DFT results

1. Ni7PtSi4 (I-42m): DFT (r2SCAN) K0 189 GPa